Calculated properties

The (001) face of AlSc2N3 [I4/mmm] (19.6 Å film) was studied in r2SCAN+rVV10, where its computed band gap equals 0.51 eV.
PtCu2 [I4/mmm] was studied in GGA-PBEsol, where its volume equals 12.5 A^3/atom.
Within GGA-PBE, a neutral B vacancy in calcite-type GaBO3 [R-3c] (40-atom cell) is found to have a mean radial shift ⟨Δr⟩ of the defect's first neighbours (negative if inward) of 0.063 angstrom and a greatest distance moved by any host atom of 0.063 angstrom.
Within GGA-PBE, the (010) face of Li4Cl3Br [C2/m] (3.6 Å film) is found to have a conduction band minimum below the vacuum level of 1.97 eV.
Within GGA-PBEsol, Sc2AlIn3N6 [P2/m] (remark: doubtful: the cell and its end members may not have kept one structure) is found to have a formation energy referenced to the P2/m phases of ScInN2 and AlInN2 of 18.33 meV/atom.
Within SevenNet-0 (machine-learned potential), the (11-20) surface of YAl2Si2 [P-3m1] (6.3 Å film) is found to have a γ_surf of 0.91 J/m^2.
Within revPBE, Se incorporated on the S sublattice in CeAsS [P4/nmm] (25% Se) (remark: doubtful) is found to have a total spin magnetic moment of the cell of 3.171 μB.
The (110) surface of Co2FeSi [Fm-3m] (7.9 Å film) was studied in GGA-PBE, where its density of states within about 0.2 eV of the Fermi energy equals 0.585 states/eV per atom, its spin polarization around the Fermi energy equals -22.12 % and its maximum local spin moment equals 2.925 μB.
Within WC, neutral H in an interstitial position in S phase (MgCuAl2) (32-atom cell) is found to have a density of states within about 0.4 eV of the Fermi energy of 0.257 states/eV per atom.
Within GGA-PBEsol, a neutral Mg vacancy in MgZn3S4 [P3m1] (32-atom cell, from the pure elements) is found to have a ΔE_f of 5.48 eV.
The (11-20) face of In3Al2As2Sb3 [R3m] (6.7 Å film) was studied in revPBE+D3(BJ), where its ionization potential equals 4.71 eV.
SnGe [P3m1] was studied in PET-OMAD-S (machine-learned potential), where its volume equals 28.7 A^3/atom.